First-principles data

Task: estimate the scalar-relativistic Hartree-Fock result for the Ag + Ir system (two neutral atoms in free space) (lowest electronic state found, relative to the separated-atom limit) (remark: not checked against measurements; lacks spin-orbit coupling, which matters here).
Answer: interaction energy at a separation of 1.8 Å 9.907 eV, interaction energy at a separation of 2 Å 3.882 eV, interaction energy at a separation of 2.2 Å 1.218 eV and interaction energy at a separation of 2.4 Å 0.116 eV